Calculated properties

Crystal & System & Functional & Remark & RA_↑ [fΩ m²] & Specific resistance of the spin-down channel [fΩ m²] \\
\hline
Co_Si at the Σ9 (221)[1-10] STGB in fluorite-type CoSi2 & 0.79 at/nm² of solute & PBEsol + Landauer transport & the same calculation in r2SCAN missed its lab check on pure metals' clean boundaries; a lower, rearranged form isn't counted; what a magnetic solute adds depends strongly on the functional; the functionals differ on the solute's moment; may not be converged; its magnetic state is unsure & 5.58 & 5.58 \\
Co_Sc substitutional defect at the Σ11 (113)/[1-10] symmetric tilt GB in L1₂ Al3Sc & 0.9 at/nm² of solute & r2SCAN + Landauer transport & this method missed its lab check on pure metals' clean boundaries; the functionals differ widely on the added resistance; what a magnetic solute adds depends strongly on the functional; the functionals differ on the solute's moment; may not be converged & 3.21 & 3.20 \\
Σ5 (001) twist bicrystal of bcc Mo with Mn at the interface & substitutional (Mo replaced), solute loading 2.01 atoms per nm² & PBEsol + Landauer transport & the same calculation in r2SCAN missed its lab check on pure metals' clean boundaries; what a magnetic solute adds depends strongly on the functional; the functionals differ on the solute's moment; may not be converged & 2.21 & 2.15 \\
the (31-44) twin boundary in hcp Ti & - & PBEsol + Landauer transport & the same calculation in r2SCAN missed its lab check; its magnetic state is unsure & 4.55 & 4.55 \\
Mn at the Σ3 (112)[1-10] symmetric tilt grain boundary in fcc Cu & substituting for Cu, 6.39 solute atoms per nm² & LDA + Landauer transport & the same calculation in r2SCAN missed its lab check on pure metals' clean boundaries; what a magnetic solute adds depends strongly on the functional; may not be converged & 0.367 & 1.20 \\
Mn substituting for Ru at the Σ5 (210)[001] symmetric tilt grain boundary in CsCl-type RuAl & 2.51 solute atoms per nm² & r2SCAN + Landauer transport & this method missed its lab check on pure metals' clean boundaries; what a magnetic solute adds depends strongly on the functional; may not be converged & 4.13 & 4.48 \\